DFT results

| formula | case | functional | length of its Ge-Ge bond to the surface (before the kick) [Å] | mean germanium-chlorine bond length within the group before the kick [Å] | total Bader charge of the group before recoil [e] |
|---|---|---|---|---|---|
| (100) germanium substrate, originally bare with buckled dimers in a p(2×2) pattern, that has taken up 9.4 × 10¹⁴ Cl atoms cm⁻² | recoil ejection of GeCl3 from the surface, center-of-mass impulse on GeCl₃ along the outward normal, with its Ge atom 1.39 Å below the highest atom and 1 Ge-Ge bond to the substrate, cell area 1.28 nm², T = 0 K | r2SCAN meta-GGA | 2.47 | 2.14 | -0.11 |